Calculated properties

Be2Si2P3As (P1), ordered P1 structure with 58% unlike-atom pairs
functional: DFT-HSE06
formation energy: -0.4 eV/atom

TiMnO3-II
functional: DFT-r2SCAN
remark: not the ground state
formation energy: -2.8 eV/atom
observed: TiMnO3 (trigonal, R-3): formation enthalpy -1358 kJ/mol (298 K)

Sr-Ca-Pt-Ga compound SrCaPt6Ga4 (P6/mmm)
functional: SCAN
remark: doubtful: it includes the strain energy of another functional's geometry
formation energy: -1.0 eV/atom

TiTeSe4O12 (P-1)
functional: MACE-MPA-0 (machine-learned potential)
formation energy: -1.3 eV/atom